Computed values

[WC] ordered AgAl0.5Ga0.5Te2 [I-4] (remark: doubtful: it includes the strain energy of another functional's geometry): mixing enthalpy with respect to I-42d AgAlTe2 and I-42d AgGaTe2 = 0.848 meV atom⁻¹